At the HSE level, interstitial O near the interface of amorphous Al2O3 on bixbyite In2O3(001) (7.5 Å into the bixbyite In2O3 from interface 1, bonded to 1 In + 2 O at charge +2, bonded to 4 In at charge -2) (remark: one site in one model; the defect moves or rebonds away from this site; its depth differs with its charge; this method missed its lab check) shows an effective correlation energy U (charge 0) of 1.76 eV and an effective correlation energy U (charge -1) of -0.91 eV.
At the HSE level, an N vacancy near the SiO₂/Al₀.₂₅Ga₀.₇₅N interface, polar faces of Al₀.₂₅Ga₀.₇₅N (0.7 Å into the Al0.25Ga0.75N from interface 2, the N face, (000-1), of Al0.25Ga0.75N against SiO2, at a site bonded to 1 Al + 2 Ga + 1 Si) (remark: one site in one model; the defect moves or rebonds away from this site; this method missed its lab check) shows an effective correlation energy U (charge 0) of 0.18 eV.
At the r²SCAN level, an O vacancy near the interface of nitrided SiO2 on 4H-SiC(11-20) (0.6 Å into the amorphous SiO2 from interface 1, at a site bonded to 2 Si) (remark: one site in one model; the same calculation in HSE06 missed its lab check) shows an effective correlation energy U (charge +1) of -0.01 eV and an effective correlation energy U (charge 0) of 4.38 eV.
At the TASK level, a regular O atom (as a self-trapping site) near the interface of amorphous HfO2 on amorphous SiO2 (1.1 Å into the amorphous HfO2 from interface 1, at a site bonded to 2 Hf) (remark: one site in one model; the same calculation in HSE06 missed its lab check) shows an effective correlation energy U (charge +1) of -0.17 eV.
According to HSE, oxygen interstitial near the heterointerface of an amorphous HfO₂ film on amorphous InGaZnO₄ (0.0 Å into the amorphous HfO2 from interface 1, bonded to 2 O at charge +2, bonded to 1 Ga + 1 Hf + 1 Zn at charge -2) (remark: one site in one model; includes a wider rearrangement of the stack; the defect moves or rebonds away from this site; this method missed its lab check) has an effective correlation energy U (charge 0) of 2.02 eV.
At the HSE level, a Ge dangling bond (backed by three Ge) near the interface of GeO2 on Ge(111) (0.8 Å into the Ge from interface 2) (remark: one site in one model; this method failed its lab check on Si and SiC) shows an effective correlation energy U (charge 0) of 0.36 eV.
At the HISS level, a near-interface V_Si in the HfO₂/SiO₂/Si(110) gate stack (0.8 Å into the Si from interface 1, the upper (110) face of Si against SiO2, at a site bonded to 1 O + 3 Si) (remark: one site in one model; includes a wider rearrangement of the stack; the same calculation in HSE06 missed its lab check) shows an effective correlation energy U (charge +1) of 0.12 eV.
At the HISS level, substitutional zinc (Zn_Hf) near the interface in an amorphous HfO₂-on-InGaZn₄O₇ stack, both layers amorphous (1.0 Å into the amorphous HfO2 from interface 2, at a site bonded to 7 O) (remark: one site in one model; involves a charge at which the stack's own anions bond to each other; not converged with the cell's size; the same calculation in HSE06 missed its lab check) shows an effective correlation energy U (charge -1) of -0.98 eV.